Computed values

r2SCAN with spin–orbit coupling predicts that valence-band holes in titanium diphosphide [Pnma] (remark: The undoped crystal's own electrons and holes change the coefficient by 10 μV/K or more up to 10²¹ per cm³ at 300 K, up to 10²¹ at 600 K and up to 10²¹ at 900 K, and the second set's often at heavier doping and lower temperature too. Those values, of which some even have their sign reversed, hang on the overlap, and on giving electrons and holes the same relaxation time. r2SCAN can close a real gap) has a Seebeck coefficient α for a doping density of 1e+21/cm³ at 600 K of -8 uV/K.

DFT (r2SCAN) predicts that brannerite-type zinc metavanadate has a m*_pol (electron) of 9.0 m_e.

r2SCAN+U predicts that CoRhTaO6 [P42nm] has a calculated band gap of the insulating spin channel of 1.59 eV.

r2SCAN with HSE06 band edges gives a Ba self-interstitial in cubic barium stannate (in the growth that favours it most) (remark: further charges may be stable) a ΔHf (EF = E_VBM + Eg/2) of 5.80 eV.

r2SCAN+rVV10 with HSE06 band edges gives Imma SiB3(010) on I4/m Ba2CaWO6(112) (remark: this method missed its lab check) a conduction band offset Ec(SiB3) − Ec(Ba2CaWO6) of -0.04 eV.

DFT (r2SCAN) predicts that Ru2Ir3 [C2/c] has a principal component of the electric field gradient at the ruthenium site of 0.65 ×10²¹ V/m², an EFG asymmetry parameter η at the Ru site of 0.15, a Ru quadrupolar coupling constant CQ (absolute value) of 7.25 MHz and a highest Ru NQR frequency of 2.16 MHz.

HSE06 with spin–orbit coupling predicts that valence-band holes in antifluorite potassium hexachloroplatinate has a Seebeck coefficient α for a doping density of 1e+18/cm³ at room temperature of 735 uV/K, a Seebeck coefficient α for a doping density of 1e+19/cm³ at room temperature of 536 uV/K, a Seebeck coefficient α for a doping density of 1e+20/cm³ at room temperature of 339 uV/K and a Seebeck coefficient α for a doping density of 1e+21/cm³ at room temperature of 146 uV/K.

r2SCAN with HSE06 band edges predicts that a Bi self-interstitial in rhombohedral silver bismuth selenide (in the growth that favours it most) (remark: further charges may be stable) has an E_form at the VBM (q = +3) of 0.43 eV, an E_form at the VBM (q = +2) of 1.14 eV, an E_form at the VBM (q = +1) of 1.86 eV and an E_form at the VBM (q = 0) of 2.59 eV.

DFT (r2SCAN) gives SrY3 [P-6m2] an EFG asymmetry parameter η at the Sr site of 0.00.

r2SCAN+rVV10 predicts that ZnInAsSe [R3m] has a F_vib(200 K) of -2 meV atom⁻¹.

r2SCAN with spin–orbit coupling gives Co2Cu [P-3m1] a MAE density of 0.89 MJ/m³, a magneto-crystalline anisotropy energy E_MCA of 0.091 meV per magnetic atom, a μ₀H_a of 1.8 T, a hardness parameter κ of 0.83 and an upper limit of the energy product of 318 kJ/m³.

DFT (r2SCAN) gives Ba6PtCu [R-3] a net spin moment with SOC of 0.61 μB per formula unit.

hybrid DFT (HSE06) predicts that an Al interstitial in zincblende GeSi (remark: further charges may be stable) has a (+/0) level relative to the valence band maximum of 1.08 eV and a (+/0) level's depth below the conduction band minimum of 0.02 eV.

r2SCAN with spin–orbit coupling gives ZrCuGeAs [P4/nmm] (remark: The undoped crystal's own electrons and holes change the coefficient by 10 μV/K or more up to 10²¹ per cm³ at 300 K, up to 10²¹ at 600 K and up to 10²¹ at 900 K, and the second set's often at heavier doping and lower temperature too. Those values, of which some even have their sign reversed, hang on the overlap, and on giving electrons and holes the same relaxation time. r2SCAN can close a real gap) an intrinsic S at room temperature (DOS scattering model) of 3 uV/K and an intrinsic S at T = 600 K (DOS scattering model) of 6 uV/K.

hybrid DFT (HSE06) gives the Cl–Re complex (Cl_S–Re_W) in 2H-tungsten disulfide (remark: the donor level of Re_W is probably too deep) a complex binding energy (Fermi energy at mid-gap, energy released on pairing) of 0.41 eV.

DFT (r2SCAN) gives Ti8C5 [R-3m] an unscreened plasma frequency of 2.34 eV, a square root of the mean-square Fermi velocity of 2.20 ×10⁵ m/s, a resistivity–mean free path product (ρλ) of 22.6 ×10⁻¹⁶ Ω m², a smallest intraband plasma frequency of 0.69 eV, a Drude plasma energy (maximum over directions) of 2.83 eV and a ρλ product along the best axis of 15.7 ×10⁻¹⁶ Ω m².